{"formula": "amorphous Ga-Zn mixed oxide with a molar Ga-to-Zn ratio of 2:1", "case": "Zn atom (bonded to 4 O at 1.91 to 2.09 Å), melt-quench model no. 1, without defects", "xc": "HSE06 on r²SCAN geometries", "remark": "such values missed their lab check; a learned potential made the glass", "C_Q(⁶⁷Zn) [MHz]": 27.6}
{"formula": "wurtzite AlN with B on 12.5% of the cation sites and La on 12.5% of the cation sites", "case": "stress-free, one quasi-random Al36B6La6N48 cell, single domain", "xc": "HSE06", "remark": "not checked against measurements", "C11 [GPa]": 235, "C12 [GPa]": 101, "C13 [GPa]": 109, "C33 [GPa]": 286, "C44 [GPa]": 80}
{"formula": "InGaZnO4 in a low-density amorphous state at 5.53 g/cm³", "case": "In atom (bonded to 5 O; 3.06 Å from the defect) at interstitial H (charge +1; as a hydroxyl; nearest metals In at 2.6 Å, Zn at 2.7 Å, In at 2.8 Å, Ga at 3.0 Å and In at 3.1 Å)", "xc": "LAK on r²SCAN geometries", "remark": "such values missed their lab check, which had only other elements; a learned potential made the glass", "C_Q(¹¹⁵In) [MHz]": -224}
{"formula": "the reactant complex of the gas-phase ligand exchange NbF5 + SiH2Cl2 → NbHF4 + SiHCl2F", "case": "singlet", "xc": "PW6B95-D3(BJ)//ωB97X-D3(BJ)", "remark": "not checked against measurements", "relative enthalpy ΔH at 298 K (isolated reactants taken as zero) [kJ/mol]": -23.9}
{"formula": "F substituting for O at the 180° domain wall on (010) in ferroelectric orthorhombic (Pca2_1) Hf0.5Zr0.5O2", "case": "wall: tetragonal pattern retained and polar layers in register, cation order: alternating planes along c, charge: +1, defect position: (0.25, 0.75, 0.25) in nonpolar parent cell, site: O (CN 3), wall area per defect: 53 Å², wall motion: O stays in its cation tetrahedron", "xc": "HSE06 on r²SCAN+rVV10 geometries", "remark": "not checked against measurements", "energy barrier for moving the defect-free domain wall over the same wall area [eV]": 0.145}
{"formula": "unsupported 8-cation-layer (011) slab cleaved from ferroelectric o-Hf0.5Zr0.5O2 (Pca21)", "case": "polar axis c, Hf and Zr in alternate planes, in-plane lattice relaxed, with areas as cut, with 1 × (OH⁻ added on the positive face and H⁺ added on the negative face) per 37 Å² cell", "xc": "r²SCAN+rVV10", "remark": "not checked against measurements; sensitive to the arrangement of H; the k-mesh can miss a band edge", "IE (positive polar face) [eV]": 7.13, "ionisation potential at the negatively polarised face [eV]": 6.13, "EA (positive polar face) [eV]": 2.88, "electron affinity (negative polarization face) [eV]": 1.88, "theoretical energy band gap (counting any surface states) [eV]": 4.25}
{"formula": "hexagonal gallium(III) nitride", "case": "v_N-v_Ga associate, lowest-energy structure taken separately for each charge", "xc": "HSE06", "remark": "not checked against measurements", "change in defect formation energy at -1.5% volumetric strain under hydrostatic deformation, charge state -1, Fermi level at the VBM [meV]": -44, "change in defect formation energy at +1.5% volumetric strain under hydrostatic deformation, charge state -1, Fermi level at the VBM [meV]": 15, "formation enthalpy change of the defect in charge state -1 with -2% equibiaxial strain in the (001) plane, Fermi energy at the valence-band edge [meV]": -213, "formation enthalpy change of the defect in charge state -1 with +2% equibiaxial strain in the (001) plane, Fermi energy at the valence-band edge [meV]": -142, "formation energy at -1% strain under [100] uniaxial stress relative to the unstrained crystal, charge state -1, energetically most favourable orientation, Fermi level at the valence band maximum [meV]": -110, "formation energy at +1% strain under [100] uniaxial stress relative to the unstrained crystal, charge state -1, energetically most favourable orientation, Fermi level at the valence band maximum [meV]": -50}
{"formula": "L12 scandium trialuminide", "xc": "r²SCAN (VASP)", "remark": "not checked against measurements", "AFS (sum of spin-up and spin-down) [Å⁻²]": 23.3, "average carrier speed at the Fermi level [×10⁵ m/s]": 9.40, "density of states at the Fermi level [states/(eV atom)]": 0.295}
{"formula": "Si–O bond cleavage in Si(OSiH3)2F-OSiH3 (a cluster model of SiO2) by HF2⁻ in aqueous solution", "case": "explicit solvation by 3 further H2O, 1 mol dm⁻³ etchant, by an associative mechanism", "xc": "ωB97M-V/C-PCM//B3LYP-D4", "remark": "this method missed its lab check", "ΔG of the reactant complex vs. separated reactants (25 °C) [kJ/mol]": 34.0, "ΔG‡(TS1) vs. separated reactants (Si–F formation, 25 °C) [kJ/mol]": 39.2, "ΔG of the first intermediate (adduct) vs. separated reactants at 25 °C [kJ/mol]": 15.5, "Gibbs free energy of TS2 (Si–F bond formation and 3 H transfers) relative to the separated reactants at 25 °C [kJ/mol]": 57.0, "Gibbs free energy of the second intermediate (adduct) relative to the separated reactants at 25 °C [kJ/mol]": 22.4, "Gibbs free energy of TS3 (Si-O bond cleavage) relative to the separated reactants at 25 °C [kJ/mol]": 28.4}
{"formula": "aqueous conversion of [Ti(C3H6NO2)(OH)3(H2O)] (octahedral, singlet, ligand bound by 1 amine N and 1 carboxyl O) to [Ti(C3H7NO2)(OH)4] (trigonal bipyramidal, singlet, ligand bound by 1 carboxyl O, protonated at amine N)", "case": "balanced by liquid water; ligand, in any protonation state: β-alaninate", "xc": "ωB97M-V/SMD//B3LYP-D4 with 12 explicit outer waters and a learned potential's vibrations", "remark": "not checked against measurements; unsure by about 10 kJ/mol", "standard Gibbs energy change (ΔG°, 25 °C) [kJ/mol]": 11.0}
{"formula": "β-gallium(III) oxide", "sg": "C2/m", "case": "v_O-N_O associate, charge +2, spin 1/2, on the O site with 4 Ga at a mean 2.01 Å and the O site with 3 Ga at a mean 1.87 Å, about C1 symmetry, nucleus: Ga with 3 O at 1.83 to 1.87 Å and 1 N at 1.90 Å, 1.9 Å from the atom with the most spin", "xc": "r²SCAN on HSE06 geometries", "CQ(⁶⁹Ga) [MHz]": 12.8, "Voronoi spin population of the atom [electrons]": -0.003}
{"formula": "surface-bound CH3OH on silicon-terminated Mo5Si3(110)", "xc": "rev-vdW-DF2", "remark": "this method missed its lab check on binding energies", "Gibbs free energy change on adsorption (harmonic) at 200 °C and 10 Pa [eV]": 0.61, "Gibbs free energy change on adsorption (harmonic) at 300 °C and 10 Pa [eV]": 0.86, "Gibbs free energy change on adsorption (harmonic) at 400 °C and 10 Pa [eV]": 1.10}
{"formula": "NO adlayer/HfSi(210) (Si-terminated, b < c < a)", "case": "in-plane cell area 1.07 nm²", "xc": "harmonic free energies on optB88-vdW//rev-vdW-DF2", "remark": "not checked against measurements; rough, and ignores reactions", "equilibrium surface coverage at 400 °C under 10 Pa of NO [per nm²]": 5.6}
{"formula": "neutral Cl atom interacting with a neutral Hg atom in vacuum", "case": "unrestricted formalism, lowest electronic state obtained", "xc": "scalar-relativistic ωB97M-V", "remark": "unlike r2SCAN's", "net number of unpaired electrons at 0.35 Å": 1, "net number of unpaired electrons at 0.4 Å": 1}
{"formula": "CH2C(CH)N* → CH2C(C)N* + H* on the Si-terminated (10-11) surface of hexagonal MoSi2", "xc": "RPBE//rev-vdW-DF2", "remark": "not checked against measurements", "reaction energy at infinite separation of the adsorbed species [eV]": 0.37}
{"formula": "clean Mo(110) vs. a-Si3N4, σ(NH2) = 4.3 nm⁻², σ(NH) = 4.3 nm⁻²", "case": "initial uptake of Mo(CO)6 after the inhibitor 1-octanethiol (100 Pa; a full layer wherever it stays), precursor pressure of 10 Pa", "xc": "transition-state theory on r²SCAN+rVV10 (no better than guessing on published processes)", "remark": "this method missed its lab check on sticking probabilities; first steps on ideal surfaces, not a film's selectivity; one patch of a glass that a learned potential made; the slab has a lower form; this approach missed its lab check on selectivity; uptake on Mo(110) is rough", "log10 of the Mo(110)/Si3N4 uptake rate ratio at 150 °C": -29.2, "log10 of the Mo(110)/Si3N4 uptake rate ratio at 250 °C": -24.2, "log10 of the Mo(110)/Si3N4 uptake rate ratio at 350 °C": -20.8}
{"formula": "O vacancy near the interface of SiO2 on relaxed Si0.25Ge0.75(001)", "case": "0.1 Å into the Si0.25Ge0.75 from interface 1, total charge 0, reaction: Si-Si + H2 → Si-H + H-Si", "xc": "r²SCAN+rVV10", "remark": "one path at one site in one model; not checked against measurements", "transition-state energy, ETS, with the bare neutral site and H2 in the gas phase as the energy zero [eV]": 2.12, "final-state energy relative to the isolated neutral site and gas-phase H2 [eV]": 0.45}
{"formula": "gaseous Zr(OMe)3", "case": "name: trimethoxozirconium", "xc": "ωB97M-V//ωB97X-D3(BJ)", "remark": "not checked against measurements", "vertical ionization potential [eV]": 6.08, "adiabatic ionisation energy [eV]": 5.87, "EA_v [eV]": 0.17, "AEA [eV]": 0.25, "VDE of the anion [eV]": 0.25}
{"formula": "C impurity at the coincidence interface of (111)-oriented Cu and (0001)-oriented Ti", "case": "1 solute per 0.66 nm², 4:3 surface unit cell match, twist angle 30°, Ti strain -0.6% and -0.6%", "xc": "RPBE", "remark": "the same calculation in r2SCAN missed its lab check; an idealized interface, with no sites tried inside the Ti; a lower, rearranged form isn't counted; the conductor would break within itself first", "Rice-Wang change in work of separation per solute atom, solute on the Ti fracture surface (negative if embrittling) [eV]": -0.82}
{"formula": "gas-phase dissociative ionization e⁻ + Hf(vinyl)(OMe)3 → Hf(OMe)3⁺ + C2H3 + 2 e⁻", "xc": "PBE0-D3(BJ)//ωB97X-D3(BJ)", "remark": "not checked against measurements", "thermochemical threshold at 0 K [eV]": 9.58}
{"formula": "Cu(111) (clean surface)", "case": "reaction [C5H4N]* + Hf(NEtMe)4 → NEtMe* + [C5H4N]Hf(NEtMe)3* (Hf(NEtMe)4 = tetrakis(ethylmethylamido)hafnium) at a full inhibitor layer of pyridine (bound by pyridine → C5H4N* + ½ H2; 4.7 per nm²), less one molecule per cell,, cell footprint 1.48 nm², gas pressure set to 10 Pa", "xc": "transition-state theory on rev-vdW-DF2//r²SCAN+rVV10", "remark": "not checked against measurements; a surface atom is drawn up, over an unknown barrier; from a constrained structure, not a true saddle; the final products' energy is unknown; with estimated vibrations", "common logarithm of the net per-site reaction rate in s⁻¹ at 150 °C, competition from other reactions ignored": -28.1, "common logarithm of the net per-site reaction rate in s⁻¹ at 250 °C, competition from other reactions ignored": -23.6, "common logarithm of the net per-site reaction rate in s⁻¹ at 350 °C, competition from other reactions ignored": -20.4}
{"formula": "ferroelectric orthorhombic hafnia", "case": "H_i-C_O associate, lowest-energy structure taken separately for each charge", "xc": "r2SCAN", "remark": "not checked against measurements", "lowest principal value of the defect elastic dipole, q = +1, Fermi energy at the valence-band maximum (expansion positive) [eV]": 3.4, "P2 (principal elastic dipole components ordered P1 ≤ P2 ≤ P3, positive = expansive), q = +1, EF = E_VBM [eV]": 8.5, "largest principal value of the elastic dipole tensor in charge state +1 with the Fermi level at the VBM (positive for lattice expansion) [eV]": 15.4}
{"formula": "reaction Mo(C2H5)Cp2Cl* + H* → MoCp2Cl* + C2H6* on Mo(110)", "xc": "r²SCAN+rVV10//rev-vdW-DF2", "remark": "this method puts whole depositions too far uphill", "reaction energy at infinite separation of the adsorbed species [eV]": 0.25}
{"formula": "gas-phase dissociative ionization e⁻ + Bi(OMe) → Bi⁺ + OCH3 + 2 e⁻", "xc": "CCSD(T)//ωB97X-D3(BJ)", "remark": "not checked against measurements; an atom's spin-orbit lowering may be too small", "thermochemical threshold at 0 K [eV]": 9.45}
{"formula": "gas-phase dissociative ionization e⁻ + SiMe2(nPr) → SiMe2 + nPr⁺ (rearranged) + 2 e⁻", "xc": "r²SCAN-D4//ωB97X-D3(BJ)", "remark": "not checked against measurements", "thermochemical threshold at 0 K [eV]": 9.86}
{"formula": "rock-salt AlN doped with 33.3 at.% Sc (cation basis)", "case": "0 GPa, Al32Sc16N48 quasirandom supercell, single configuration", "xc": "HSE06 on r²SCAN+rVV10 geometries", "remark": "the same calculation in r2SCAN+rVV10 missed its lab check", "energy relative to the wurtzite-type (B4) structure [meV per formula unit]": 109.0}
{"formula": "the reaction CCHCHCCHC(C)O* → CCHCHCCHCO* + C* on Rh(211)", "xc": "harmonic transition-state theory on r²SCAN+rVV10//rev-vdW-DF2", "remark": "the same calculation in rev-vdW-DF2 missed its lab check on barriers; the slab's lower magnetic state isn't used", "base-10 logarithm of the forward reaction rate constant in s⁻¹ at 200 °C": 6.5, "base-10 logarithm of the forward reaction rate constant in s⁻¹ at 300 °C": 7.7, "base-10 logarithm of the forward reaction rate constant in s⁻¹ at 400 °C": 8.6, "log10 of the reverse rate coefficient in s⁻¹ per surface site at 300 °C, for unit coverages of the reacting species": -0.5}
{"formula": "GaAs", "sg": "F-43m", "case": "P on As's site at the coherent twin boundary on (111), a rotation twin, charge 0", "xc": "PBEsol on rescaled r²SCAN geometries (VASP)", "remark": "not checked against measurements", "E_seg at the site nearest the fault plane, negative for binding [eV]": 0.006, "segregation energy at the lowest-energy site near the fault (negative = bound) [eV]": -0.001}
{"formula": "tantalum trialuminide", "sg": "I4/mmm", "case": "aluminum–tantalum divacancy, Strukturbericht D0_22", "xc": "RPBE + transition-state theory with r²SCAN vibrations", "remark": "the same calculation in r2SCAN missed its lab check on diffusion in compounds; a lower path may exist", "log10 D_defect (cm²/s) at 300 °C, in-plane (⊥ c)": -21.4}
{"formula": "wurtzite aluminum nitride", "case": "H_i-Zn_Al associate, lowest-energy structure taken separately for each charge", "xc": "HSE06", "remark": "not checked against measurements", "lowest principal value of the force dipole tensor at defect charge q = 0 (positive when it dilates the crystal) [eV]": 9.6, "middle principal value of the elastic dipole tensor Pij at q = 0 (positive = expands the crystal) [eV]": 9.6, "elastic dipole tensor, max. principal value (q = 0, > 0 for expansion) [eV]": 13.4}
{"formula": "beta1-NiZn", "xc": "RPBE", "remark": "not checked against measurements", "resistivity–mean free path product for transport along a, constant-λ approximation [×10⁻¹⁶ Ω m²]": 13.8, "(ρ₀λ)_c, constant mean free path [×10⁻¹⁶ Ω m²]": 6.68, "direction-averaged ρ₀λ product (constant mean free path approximation) [×10⁻¹⁶ Ω m²]": 10.2}
{"formula": "H-capped Si0.5Ge0.5(100)-(2×1) (one H per dimer atom) after uptake of 0.8 HF per nm²", "case": "reaction HF(g) → HF(surface, split or whole), surface area of 1.23 nm² per cell", "xc": "RPBE//r²SCAN+rVV10", "remark": "r2SCAN+rVV10 missed its lab check on metals; a rebuilt layer, which a real surface needn't reach; one random arrangement of the alloy", "avg. reaction energy, zero to current coverage [eV]": -0.68}